* tin (Sn) [No. 166]: PBEsol (remark: doubtful) mean carrier speed at the Fermi energy 14.07 10⁵ m/s
* delta-tantalum nitride [No. 225]: r2SCAN mean carrier speed at the Fermi energy 10.32 10⁵ m/s
* CuPtTa2 [No. 123]: r²SCAN+SOC (remark: doubtful) mean carrier speed at the Fermi energy 3.727 10⁵ m/s
* AsW [No. 186]: WC (remark: doubtful) mean carrier speed at the Fermi energy 3.513 10⁵ m/s
* Au [Im-3m]: PBEsol mean carrier speed at the Fermi energy 14.02 10⁵ m/s, elastic constant C11 165.5 GPa, elastic constant C12 175.4 GPa, elastic constant C44 71.47 GPa
* FeMnNi2 [No. 119], (001)-plane biaxial strain: +3.6%, cell clamped out of plane: r2SCAN (remark: not the ground state) mean carrier speed at the Fermi energy 4.686 10⁵ m/s, largest on-site spin moment 3.653 μB
* A7 antimony, under an applied pressure of 6 GPa: PBE mean carrier speed at the Fermi energy 6.859 10⁵ m/s
* L12 Pt3Sc [No. 221]: LDA (remark: doubtful) mean carrier speed at the Fermi energy 4.037 10⁵ m/s